First-principles data

Crystal	Space group	System	Functional	Result	measured
tetragonal ordered Hf<sub>0.4</sub>Zr<sub>0.6</sub>O<sub>2</sub>	I4/mmm, No. 139	biaxially strained by +0.75% in the (001) plane	PBE	length of lattice vector a 3.633 Å; lattice parameter c 25.43 Å; density ρ 7.822 g/cm3; nearest-neighbor distance averaged over all atoms 2.214 Å; smallest first-neighbour distance of oxygen 2.210 Å; first-shell O bond distance (max.) 2.223 Å	-
trigonal Pb<sub>3</sub>Mn<sub>2</sub>Ge<sub>4</sub>O<sub>14</sub>	P321, No. 150	-	PBE+U	length of lattice vector a 8.796 Å; lattice parameter c 4.859 Å	-
tetragonal Sr<sub>2</sub>Pb<sub>2</sub>ZrSnTi<sub>2</sub>O<sub>12</sub>	I4mm, No. 107	biaxially strained by -1% in the (110) plane	PBEsol	length of lattice vector a 5.643 Å; lattice parameter c 16.12 Å; density ρ 7.037 g/cm3; nearest-neighbor distance averaged over all atoms 2.089 Å; smallest first-neighbour distance of titanium 1.813 Å; first-shell Ti bond distance (max.) 2.025 Å	-
orthorhombic BaCo<sub>2</sub>CN	Fmmm, No. 69	biaxially strained by +1.5% in the (001) plane	PBEsol	length of lattice vector a 8.672 Å; unit-cell parameter b 8.723 Å; lattice parameter c 8.934 Å; density ρ 5.527 g/cm3; nearest-neighbor distance averaged over all atoms 2.073 Å; smallest first-neighbour distance of barium 3.205 Å	-
α-cristobalite SiO2	P43212	-	LDA	length of lattice vector a 4.957 Å; lattice parameter c 6.885 Å; density ρ 2.359 g/cm3; nearest-neighbor distance averaged over all atoms 1.613 Å; smallest first-neighbour distance of silicon 1.613 Å; first-shell Si bond distance (max.) 1.614 Å	a = 4.971, c = 6.928 Å (α-cristobalite), density 2.26 g/cm³ (cristobalite, X-ray density, phase in fly ash sintered at 1200 C, X-ray diffraction)
orthorhombic ordered SnS<sub>0.5</sub>Se<sub>0.5</sub>	Pmm2, No. 25	biaxially strained by +2% in the (001) plane	PBE	length of lattice vector a 4.277 Å; unit-cell parameter b 6.080 Å; lattice parameter c 4.224 Å; density ρ 5.269 g/cm3; nearest-neighbor distance averaged over all atoms 2.872 Å; smallest first-neighbour distance of tin 2.788 Å	-
AlB7N8	Pmm2	at 2 GPa	PBE+D3(BJ)	length of lattice vector a 2.570 Å; unit-cell parameter b 12.64 Å; lattice parameter c 4.521 Å; density ρ 2.427 g/cm3; nearest-neighbor distance averaged over all atoms 1.473 Å; smallest first-neighbour distance of boron 1.328 Å	-
orthorhombic ordered Sn<sub>0.5</sub>Si<sub>1.5</sub>GeC	Pmm2, No. 25	biaxially strained by +3% in the (001) plane	r²SCAN	length of lattice vector a 3.235 Å; unit-cell parameter b 8.057 Å; lattice parameter c 5.279 Å; density ρ 4.493 g/cm3; nearest-neighbor distance averaged over all atoms 2.104 Å; smallest first-neighbour distance of germanium 2.391 Å	-
MgSnGe2N4	Cm	at 5 GPa	r²SCAN	length of lattice vector a 8.801 Å; unit-cell parameter b 5.531 Å; lattice parameter c 5.065 Å; density ρ 5.547 g/cm3; nearest-neighbor distance averaged over all atoms 1.891 Å; smallest first-neighbour distance of magnesium 2.042 Å	-
BaSrTi2O6	Pmm2	at 3 GPa	PBEsol	length of lattice vector a 3.911 Å; unit-cell parameter b 7.818 Å; lattice parameter c 3.925 Å; density ρ 5.764 g/cm3; nearest-neighbor distance averaged over all atoms 2.083 Å; smallest first-neighbour distance of barium 2.749 Å	-
cubic V<sub>3</sub>Mn<sub>3</sub>B	Fd-3m, No. 227	-	PBE	length of lattice vector a 10.93 Å	-
rhombohedral ordered In<sub>0.2</sub>Ga<sub>0.6</sub>Al<sub>0.2</sub>Sb	R3m, No. 160	-	PBE	length of lattice vector a 4.460 Å; lattice parameter c 54.60 Å; density ρ 5.083 g/cm3; nearest-neighbor distance averaged over all atoms 2.708 Å; smallest first-neighbour distance of gallium 2.687 Å; first-shell Ga bond distance (max.) 2.719 Å	-
monoclinic Ta<sub>5</sub>NbN<sub>3</sub>	Cm, No. 8	biaxially strained by -2% in the (001) plane	r²SCAN	length of lattice vector a 5.182 Å; unit-cell parameter b 8.992 Å; lattice parameter c 5.028 Å; density ρ 14.74 g/cm3; nearest-neighbor distance averaged over all atoms 2.132 Å; smallest first-neighbour distance of nitrogen 2.125 Å	-
orthorhombic Si<sub>2</sub>CGe	Pmn2<sub>1</sub>, No. 31	biaxially strained by -0.75% in the (001) plane	PBEsol	length of lattice vector a 3.274 Å; unit-cell parameter b 6.351 Å; lattice parameter c 5.594 Å; density ρ 4.021 g/cm3; nearest-neighbor distance averaged over all atoms 2.023 Å; smallest first-neighbour distance of carbon 1.911 Å	-
monoclinic Mn<sub>2</sub>PI	Cm, No. 8	-	PBE	length of lattice vector a 6.685 Å; unit-cell parameter b 3.832 Å; lattice parameter c 6.735 Å; density ρ 5.435 g/cm3; nearest-neighbor distance averaged over all atoms 2.530 Å; angle between the a and c axes of the conventional cell 108.5 deg	-
monoclinic Ge<sub>3</sub>Sc<sub>2</sub>Se<sub>3</sub>Te<sub>3</sub>	C2/m, No. 12	at 1 GPa	PBE	length of lattice vector a 12.69 Å; unit-cell parameter b 5.750 Å; lattice parameter c 8.091 Å; density ρ 5.441 g/cm3; nearest-neighbor distance averaged over all atoms 2.776 Å; smallest first-neighbour distance of tellurium 2.844 Å	-